{"compound": "Mo2 Tc1", "space_group": "P42/mmc", "method": "r2SCAN+rVV10", "net magnetization [μ_B/atom]": 0.00}
{"compound": "Al1 Be4 Pd1", "space_group": "F-43m", "method": "DFT-r2SCAN", "net magnetization [μ_B/atom]": 0.00}
{"compound": "Br1 Cd1", "space_group": "P63/mmc", "method": "HSE06+D3", "net magnetization [μ_B/atom]": 0.00}
{"compound": "F2 O1 S1", "space_group": "Cm", "method": "r2SCAN+rVV10", "net magnetization [μ_B/atom]": 0.00}
{"compound": "B2 Si1 Ti4 V1", "space_group": "I4/mcm", "method": "DFT-r2SCAN", "net magnetization [μ_B/atom]": 0.00}
{"compound": "Al3 Mg1 P5 Si1", "space_group": "C2221", "method": "r2SCAN+rVV10", "net magnetization [μ_B/atom]": 0.00}
{"compound": "Al5 Hf1 Si1 Ti1", "space_group": "Pmm2", "method": "DFT-r2SCAN", "net magnetization [μ_B/atom]": 0.00}
{"compound": "Cs1 N1 Nb2 O26 W6", "space_group": "R3", "method": "r2SCAN+U", "net magnetization [μ_B/atom]": 0.00}